Computed values

1. Zn on Al's site near the interface of amorphous Al2O3 on amorphous InGaZn4O7, 0.9 Å into the amorphous Al2O3 from interface 2, at a site bonded to 5 O: HSE06 (remark: one site in one model) total spin magnetisation in charge state 0 1 Bohr magnetons, shortest bond length of the Zn atom, to O, charge state 0 1.967 Å, atomic charge of Zn in the intrinsic atomic orbital basis, charge state 0 1.54 e, Hirshfeld spin on the main spin-bearing atom, O, q = 0 0.68 Bohr magnetons
2. aqueous WO₂(OH)-OWO₂OH + HF₂⁻ reaction (W–O cleavage, WO₃ cluster model), 4 additional explicit H₂O, etchant at 1 mol L⁻¹, path starting with binding of the new group at the metal center: ωB97M-V/SMD//B3LYP-D4 (remark: this method missed its lab check; the metal has fewer neighbors than in many solids, so may react far more easily than its film; the metal may hold too few waters; ωB97M-V's barriers on metals are below measured ones; forms with a further bridge, which can be much lower, were left out) gas-phase electronic energy term in the Gibbs free energy barrier ΔG‡ at 25 °C 23.5 kJ/mol, solvation contribution to the Gibbs free energy of activation (implicit solvent, 25 °C) 46.8 kJ/mol, zero-point energy contribution to the Gibbs free energy of activation at 25 °C -13.3 kJ/mol, thermal contribution to the activation enthalpy (excluding zero-point energy) at 25 °C -2.3 kJ/mol, entropic component of the activation free energy (−TΔS, 25 °C) 2.1 kJ/mol
3. amorphous InGaZnO_x (In/Ga/Zn molar ratio 1/3/6), Zn atom (bonded to 4 O; 3.59 Å from the defect) at an O vacancy holding one H (charge -1; as H on metal; the missing O was bonded to 2 Ga and 2 Zn; nearest metals Zn at 1.8 Å, Zn at 2.2 Å, Ga at 2.7 Å, Ga at 3.1 Å and Ga at 3.4 Å): HSE06 on r2SCAN geometries (remark: such values missed their lab check; a learned potential made the glass; it may ionize in a larger cell; metals trap two of the electrons, and in HSE06 such forms are almost never as stable as charge +1) zinc-67 quadrupolar coupling C_Q -15.4 MHz
4. cubic Y2O3 (Ia-3), Al on Y's site next to N on O's site, charge +2, C1 symmetry, local vibrational mode: the highest of 5, mainly a stretch of O-N: r²SCAN (remark: its lab check passed, but had no case like this) isotopic shift in harmonic frequency on replacing the defect's ¹⁴N with ¹⁵N -16.4 cm⁻¹, ¹⁶O → ¹⁸O isotope shift of the harmonic frequency for an O atom 1.41 Å from the defect N atom -25.2 cm⁻¹
5. Ir(1,5-cyclooctadiene)* + O* → Ir(cyclo[CH₂CH₂CHCHCH₂CHCHCH])* + OH* on the Ir(100) surface, cod: 1,5-cyclooctadiene: r2SCAN+rVV10//rev-vdW-DF2 (remark: the same calculation in rev-vdW-DF2 missed its lab check) activation energy Ea (reference: reactants adsorbed separately) 1.11 eV
6. zircon (ZrSiO₄), yttrium atom occupying a zirconium lattice site neighboring a nitrogen atom occupying an oxygen lattice site, lowest-energy configuration for each charge state: DD-r2SCAN (remark: the supercell may bias an open shell's anisotropy; not checked against measurements) algebraically smallest eigenvalue of Pij, the elastic dipole tensor, in the 0 charge state (positive if the crystal expands) 12.3 eV, middle principal value of the elastic dipole tensor Pij at q = 0 (positive = expands the crystal) 16.8 eV, largest eigenvalue of the defect force-dipole tensor at charge 0 (positive when the defect expands the lattice) 20.2 eV
7. HfO₂/SiO₂ on s-Si₀.₅Ge₀.₅(001) (pseudomorphic to Si), Si atom (bonded to 3 O at 1.62 to 1.67 Å and 1 Si at 2.50 Å; 1.4 Å from the defect's centre; 2.4 Å into the amorphous SiO2 from the Si0.5Ge0.5/SiO2 interface at the channel's upper face) at an O vacancy (charge 0; 2.3 Å into the amorphous SiO2 from the Si0.5Ge0.5/SiO2 interface at the channel's upper face) in a stack: r2SCAN ΔSCF on HSE06 geometries (remark: atoms' shifts narrowly missed their lab check; one small model of the interface; the alloy is an ordered stand-in; the frozen core made Si's shifts 12% too large in test molecules; includes this model's interface dipole) Si 2p core-level shift relative to the mean binding energy inside defect-free Si₀.₅Ge₀.₅ 3.14 eV
8. amorphous InGaZnO4 (cooled at 3 K/ps), O atom (neighbours Ga at 1.81 Å (which has 4 O), Zn at 1.94 Å (5 O), Zn at 1.99 Å (3 O); 2.85 Å from the defect) at an O vacancy (charge 0; the missing O was bonded to 1 In, 1 Ga and 1 Zn; nearest metals In at 1.7 Å, Zn at 2.0 Å, Ga at 2.1 Å, Zn at 2.8 Å and Ga at 3.1 Å): r2SCAN with a full core hole (remark: such values missed their lab check; a learned potential made the glass; it may ionize in a larger cell) O K-edge absorption onset shift relative to the same atom without the defect -0.31 eV, O K-edge XANES centroid shift (same atom, with defect minus without) 0.22 eV
9. 4H-SiC, gallium atom occupying a silicon lattice site, 4H polytype, charge 0, spin 1/2, on the hexagonal site of Si, about C1 symmetry, nucleus: C with 4 Si at 1.89 to 1.90 Å, 6.27 Å from the atom with the most spin: r2SCAN on HSE06 geometries (remark: in a test radical the isotropic part was over 25% off the all-electron value) A_iso(¹³C) 8.97 MHz, ¹³C anisotropic hyperfine parameter b (A∥ = a + 2b) 6.13 MHz
10. amorphous SiO2 with 4.1 OH per nm², band of the antisymmetric C-H stretch of CH3 bonded to N (mixed with the antisymmetric C-H stretch of CH3 bonded to C; the higher in wavenumber of 2 such; 2 modes per cell) at the reacting site before the step (O)2Hf(NEtMe)2* + H2O → (O)2Hf(NEtMe)(OH)* + HNEtMe (earlier: Hf(NEtMe)4 binds at O-H and loses NEtMe as HNEtMe, then the grafted group loses NEtMe as HNEtMe to another O-H), 1.5 nm² cell: PBEsol (remark: not checked against measurements; one small patch, and a learned potential made the glass; rough, from few k-points) IR band intensity per simulation cell (sum over both field directions parallel to the surface) 34 km/mol
11. amorphous In-Ga-O with In:Ga = 2:1, O atom (neighbours Ga at 1.92 Å (which has 4 O), Ga at 2.02 Å (4 O), In at 2.32 Å (6 O), In at 2.41 Å (7 O); 2.63 Å from the defect) at an O vacancy with one H 4.4 Å away (charge +1; as H on metal; the missing O was bonded to 1 In and 2 Ga; the metals nearest to the vacant site are Ga at 2.1 Å, Ga at 2.5 Å, In at 2.7 Å, In at 3.1 Å and Ga at 3.2 Å): HSE06 on r2SCAN geometries (remark: such values missed their lab check; a learned potential made the glass; the sign means little, as η is near 1) C_Q (e²qQ/h) of ¹⁷O 2.73 MHz, electric field gradient asymmetry parameter 0.91
12. an intermediate of the gas-phase ligand exchange RuHF4 + BH3 → RuH2F3 + BH2F, quartet, with both the old and the new bonds: ωB97X-D3(BJ) d(Ru–F) for the bond broken by the reaction 2.04 Å, Mayer bond index of the Ru-F bond that the reaction cleaves 0.39, d(B–H) for the bond broken by the reaction 1.35 Å, Mayer bond index of the B-H bond that the reaction cleaves 0.52, d(Ru–H) for the bond formed by the reaction 1.87 Å, Mayer bond index of the Ru-H bond that the reaction creates 0.43
13. Ni(CO)₃ + HF → NiHF(CO)₃ (gas phase, oxidative addition): transition-state theory with Eckart tunneling on PW6B95-D3(BJ)//ωB97X-D3(BJ) (remark: the same calculation in ωB97M-V missed its lab check on rates; may be far slower at low pressure) log10 rate constant (cm3 molecule-1 s-1, 100 °C, high-P limit) -35.4, log10 rate constant (cm3 molecule-1 s-1, 200 °C, high-P limit) -30.5, log10 rate constant (cm3 molecule-1 s-1, 300 °C, high-P limit) -27.3, log10 rate constant (cm3 molecule-1 s-1, 400 °C, high-P limit) -25.0
14. baddeleyite (ZrO₂), silicon atom occupying a zirconium lattice site neighboring a germanium atom occupying a zirconium lattice site, charge +1, spin 1/2, about C1 symmetry, nucleus: O with 3 Zr at 2.12 to 2.25 Å and 1 O at 2.14 Å, with the most spin: r2SCAN on HSE06 geometries (remark: in a test radical the isotropic part was over 25% off the all-electron value) ¹⁷O isotropic hyperfine coupling constant -104 MHz, ¹⁷O anisotropic hfi parameter (A∥ − a)/2 -87.3 MHz
15. reaction Ru(C6H6)(chd)* → Ru(cyclo[CCHCHCHCHCH])(chd)* + H* on Al-terminated RuAl(100) precovered with 22.3 Ru per nm², 1.61 nm² cell, chd: 1,3-cyclohexadiene: rev-vdW-DF2 (remark: this method missed its lab check on clean surfaces' barriers; the barrier may be far too high, as the path may not begin at the reactant's lowest pose; the program warned about an electronic state; the search may have missed a lower arrangement of the layer; a lower path, on which other bonds change too, may exist; the barrier may be too low, as DFT didn't follow the whole path) transition-state energy relative to the gas-phase reactant -5.32 eV
16. NH₂/OH/NH-terminated a-Si₂N₂O (1.7, 3.4 and 3.4 groups/nm², respectively), etch step (*NH)(*O)Si(OH)2 + H2O(g) → (*NH)Si(OH)3 + *OH (H2O breaking the Si-O back bond; once the site has reacted with 1 H2O), scission of the 1.66 Å bond at the Si with starting bonds Si-O 1.62, 1.63, 1.66 Å and Si-N 1.71 Å, in-plane cell area 1.18 nm²: RPBE//r2SCAN+rVV10 (remark: not checked against measurements; one patch of a glass that a learned potential made; one site of one small amorphous model; the surface is metastable, as it has a lower form) ΔE_ads prior to reaction (< 0 when bound) -0.43 eV, reaction energy ΔE at the best site identified (product minus isolated reactants) -0.25 eV
17. amorphous In-Ga-O with In:Ga = 1:2, Ga atom (bonded to 5 O; 3.22 Å from the defect) at interstitial H (charge -1; as H on metal; nearest metals Ga at 1.6 Å, Ga at 1.8 Å, Ga at 2.9 Å, Ga at 3.1 Å and In at 3.2 Å): HSE06 on r2SCAN geometries (remark: such values missed their lab check; a learned potential made the glass; usually not the lowest form at this charge; includes a lasting rearrangement of the glass) ⁷¹Ga quadrupole coupling C_Q (eQV_zz/h) 9.4 MHz
18. gaseous Cu(P(CH3)3)Cp, 10 Pa in N₂ carrier gas at 100 Pa: unimolecular rate theory on r2SCAN-D4//PBE0-D3(BJ) (remark: the same calculation in ωB97M-V missed its lab check on main-group rates) log k upper limit (base 10, k in s⁻¹) for total one-step unimolecular decomposition at 100 °C -18.3, log k upper limit (base 10, k in s⁻¹) for total one-step unimolecular decomposition at 200 °C -10.7, log k upper limit (base 10, k in s⁻¹) for total one-step unimolecular decomposition at 300 °C -5.7, log k upper limit (base 10, k in s⁻¹) for total one-step unimolecular decomposition at 400 °C -2.3, temperature at which the maximum estimate of the total one-step unimolecular dissociation rate reaches 0.01 s⁻¹ 410 °C
19. Ru at the coincidence interface of Ir(111) with Ta-terminated WC-type TaN(0001), one solute atom per 1.02 nm², matched at 16:13 surface cells, rotated by 13.9°, TaN strained by 2.7% and 2.7%: r²SCAN (remark: this method missed its lab check; an idealized interface, with no sites tried inside the TaN; the host has moments that may be an artifact; the conductor would break within itself first) Rice-Wang ΔW_sep per solute, solute retained on the cleaved TaN surface (< 0 embrittling) -0.37 eV, solute-induced change in the work of separation per unit area, with the solute left on the TaN fracture surface -0.06 J/m^2
20. S vacancy near the interface between amorphous HfO₂ and monolayer MoS₂, HfO₂ on top, 1.5 Å into the monolayer MoS2 from interface 2, total charge +1, reaction: H in the S vacancy → the vacancy + H on a nearby anion: HISS (remark: one path at one site in one model; the products have a lower arrangement; not checked against measurements) barrier height for the reverse reaction 2.72 eV, reaction energy, ΔE -0.96 eV
21. bare (0001) β-Si₃N₄, surface N atom (bonded to 2 Si, and to C of the adsorbate; 0.3 Å below the adsorbate-free surface's top heavy atom; one of 2 alike) beside reacted hexafluoroacetylacetone (enol) (split into C5HF6O2 (on N and Si) and H (on N)), 0.67 nm⁻² coverage: r2SCAN ΔSCF on r2SCAN+rVV10 geometries (remark: its lab check passed, but had no case like this; the surface is metastable, as it has a lower form; other products may be lower) N 1s binding energy (referenced to the vacuum level of the adsorbate-free surface, calibrated to one measured line) 403.26 eV, XPS chemical shift of N 1s from the substrate component 0.62 eV, N 1s XPS shift due to initial-state effects, measured from the substrate's own peak 0.33 eV, relaxation contribution to the N 1s chemical shift with respect to the substrate peak 0.29 eV
22. Cu interstitial at the (112̄2) twin boundary in WC-type TaN, one segregated atom for every 0.84 nm² of boundary: PBEsol (remark: not checked against measurements) lowest segregation energy relative to an interstitial site in bulk TaN (negative = favored) -7.50 eV
23. MgZnO₂ (Pmc2₁) with 12.5% Si substitution for Mg (2.6×10²¹ cm⁻³), ordered alloy, periodically repeated neutral dopants, lattice constants fixed at the undoped r2SCAN values, no SOC: TASK on r2SCAN geometries (remark: the same calculation in HSE06 missed its lab check) rigid-band blue shift of the absorption edge of the undoped host at the same electron density 2.138 eV, Drude effective mass of the dopant-free host with as many conduction electrons, modelled with rigid bands 0.762 mₑ, unscreened plasma energy Ep for an equal density of conduction electrons in the frozen band structure of the undoped crystal 3.09 eV
24. SiGe (F-43m) with Be on 6.25% of the Ge sites (1.5×10²¹ cm⁻³), ordered alloy, periodic array of neutral dopants, at the undoped r2SCAN lattice, no spin-orbit coupling: HSE06 on r2SCAN geometries (remark: not checked against measurements) VBM position above EF in the charged, jellium-compensated undoped cell with the same hole count 0.686 eV
25. wurtzite-type AlN with calcium substituted on 16.7% and zirconium on 16.7% of the cation sites, (0001) layer, 0% biaxial strain, one quasi-random Al₃₂Ca₈Zr₈N₄₈ structure, lowest polarization-inversion path found with no constraint on the path, 48 formula units: r²SCAN (remark: not checked against measurements) polarization switching barrier 28.0 meV per formula unit
26. interfacial Ge in the Cu(111)/SiO₂(0001) coincidence interface (crystalline SiO₂, α-quartz structure, O-terminated), A = 0.66 nm² per solute, coincidence lattice of 4:1 surface meshes, azimuthal rotation 0°, SiO₂ strained by 2.8% and 2.8%: PBEsol (remark: the same calculation in r2SCAN missed its lab check; an idealized interface, with no sites tried inside the SiO2; the conductor would break within itself first; the bare oxygen-rich face may have a lower form) Rice-Wang ΔW_sep per solute, solute retained on the cleaved Cu surface (< 0 embrittling) -0.65 eV
27. InAs (F4̄3m), uniaxial strain ⊥ (110), zero transverse strain: RPBE true tensile stress at 1.2% strain 0.96 GPa, true tensile stress at 3% strain 2.23 GPa, true tensile stress at 6% strain 4.10 GPa, true tensile stress at 9% strain 5.58 GPa, true tensile stress at 12% strain 6.72 GPa, true tensile stress at 15% strain 7.52 GPa
28. amorphous Ga-Zn oxide (Ga:Zn = 2:1), interstitial H (charge 0; as H on metal; nearest metals Zn at 1.8 Å, Zn at 1.9 Å, Zn at 2.8 Å, Zn at 3.1 Å and Ga at 3.3 Å): HSE06 (remark: not checked against measurements; a learned potential made the glass) negative-U indicator E(q) − [E(q+1) + E(q−1)]/2, positive if this form is never stable, counting only the hydride at -1 2.06 eV
29. the gas-phase dissociative electron attachment e⁻ + MgH(NiPr2) → Mg(NiPr2) + H⁻: ωB97M-V//ωB97X-D3(BJ) (remark: not checked against measurements) minimum energy thermochemically required for the reaction at 0 K 2.39 eV
30. amorphous LaAlO₃ network, one Kr atom, at one cell's bottleneck, in a ring of 5 Al and 5 O atoms, centred 1.62 Å from the nearest atom of the undisturbed glass, closest contact Kr to O 2.56 Å, at the transition state: r2SCAN+rVV10 (remark: a learned potential made the glass; bonds of the glass change; a lower path may be missing) harmonic wavenumber ν̃ of the highest-frequency guest mode in a rigid glass matrix 220 cm⁻¹, ω_harm of the guest (2nd highest mode, fixed host) 210 cm⁻¹
31. Co(EtCp) adsorbed on Co/Si-terminated CoSi2(110): rev-vdW-DF2 net atoms-in-molecules (AIM) charge of the adsorbate -0.11 e, ΔWF on adsorption, 1.21 nm² per adsorbate -0.70 eV, largest harmonic frequency of the adsorbed species 3150 cm⁻¹
32. reaction Al(CH3)3(g) + 1/3 [CuCl]3(g) → Cu(s) + Al(CH3)2Cl(g) + CH3(g): ωB97M-V with measured sublimation enthalpies (remark: this method missed its lab check) 298 K reaction enthalpy 0.48 eV